Simulation summary

Within r²SCAN, CuS (R-3m, No. 166) (without spin polarization) is found to have a crystallographic density D_x of 4.57 g cm⁻³, an atomization energy per atom of 3.51 eV/atom and a density of states at the Fermi energy of 0.297 per eV per atom. As measured, CuS (P63/mmc) has a density of 4.6 g/cm³ (288 to 298 K) and a cohesive energy of 3.473 eV per atom (standard enthalpy of atomisation at 298 K).
CuNbF8 (Cmmm) was studied in r2SCAN+rVV10, where its net spin moment equals 0.20 μB per atom.
Sr2OsO6 (P4_2/mnm, No. 136) was studied in r²SCAN, where its net spin moment equals 0.00 μB per atom.
Within r²SCAN, Ti10NbV17S48 (C2/m, No. 12) (remark: the magnetic order is undecided) is found to have a net spin moment of 0.45 μB per atom.